Li2BiNbO6 (R3)
functional: PBE
remark: doubtful
harmonic average of the effective mass of holes over crystal directions: 2.438 m₀

Cs2Sn2Cl3I3 (P-4m2)
functional: PBE
harmonic average of the effective mass of holes over crystal directions: 0.095 m₀

YSc2GaN4 (I4/mmm)
functional: PBEsol
harmonic average of the effective mass of holes over crystal directions: 0.405 m₀

Hf₂LaNaO₆ (I4̄2m), +2% uniaxial strain along [001]
functional: PBEsol
harmonic average of the effective mass of holes over crystal directions: 1.152 m₀
σ (uniaxial, tension positive): 5.658 GPa

Al5BN6 (P3m1)
functional: PBEsol
harmonic average of the effective mass of holes over crystal directions: 0.837 m₀

InYBa₂Se₅ (Cmc2₁), +1% biaxial strain in the (001) plane, other dimensions held
functional: PBEsol
harmonic average of the effective mass of holes over crystal directions: 0.458 m₀
strain energy: 1.510 meV atom⁻¹
average in-plane normal stress (+ tensile, − compressive): 0.873 GPa

TiO₂ (P3₂21), +2.4% biaxial strain in the (11-20) plane
functional: PBEsol
remark: doubtful
harmonic average of the effective mass of holes over crystal directions: 1.676 m₀
measured: unstrained TiO2 (anatase, I41/amd): hole mass 0.8 m_e

Zr₂PbBaO₆ (I4mm)
functional: PBEsol
remark: doubtful
harmonic average of the effective mass of holes over crystal directions: 1.095 m₀

Rb₄Si₂GeCS₂ (Cm), +2.4% uniaxial strain along [100], other dimensions held
functional: PBE
remark: doubtful
harmonic average of the effective mass of holes over crystal directions: 1.879 m₀

Cd3HgS2Se2 (Cm)
functional: GLLB-SC
harmonic average of the effective mass of holes over crystal directions: 0.301 m₀

AlB3As4 (P-43m), -4.5% biaxial strain in the (001) plane
functional: rSCAN
harmonic average of the effective mass of holes over crystal directions: 0.221 m₀

Y₂O₃ (P4̄2₁c), +1.6% biaxial strain in the (110) plane
functional: TPSS
remark: doubtful
harmonic average of the effective mass of holes over crystal directions: 3.269 m₀

AuNaSe (Cmme)
functional: PBE
harmonic average of the effective mass of holes over crystal directions: 0.999 m₀

LuGa2AlO6 (R3)
functional: r2SCAN
harmonic average of the effective mass of holes over crystal directions: 2.037 m₀

TiHfSr₂O₆ (P4/mmm), +0.5% uniaxial strain along [100]
functional: r2SCAN
remark: doubtful
harmonic average of the effective mass of holes over crystal directions: 1.246 m₀

SnZn₂GeO₆ (R3)
functional: PBE
harmonic average of the effective mass of holes over crystal directions: 2.446 m₀

Sn3GeS8, sheet
functional: PBE
harmonic average of the effective mass of holes over crystal directions: 0.439 m₀

GaS, atomically thin sheet
functional: PBEsol
remark: doubtful
harmonic average of the effective mass of holes over crystal directions: 2.693 m₀

Sn₄S₅Se₃ (Cm)
functional: PBEsol
remark: doubtful
harmonic average of the effective mass of holes over crystal directions: 0.834 m₀

Ta₃LaPb₃O₁₂ (R3m)
functional: PBEsol
harmonic average of the effective mass of holes over crystal directions: 0.854 m₀

ZnHg₂Te₃ (C2)
functional: LDA
remark: doubtful
harmonic average of the effective mass of holes over crystal directions: 0.436 m₀

NbTa₃N₄O₄ (Cm), -3% biaxial strain in the (100) plane
functional: PBEsol
remark: doubtful
harmonic average of the effective mass of holes over crystal directions: 1.139 m₀

LiInO2 (R-3m)
functional: r2SCAN
remark: doubtful
harmonic average of the effective mass of holes over crystal directions: 1.797 m₀

Zn₇S₆Se (Imm2)
functional: LDA
harmonic average of the effective mass of holes over crystal directions: 0.413 m₀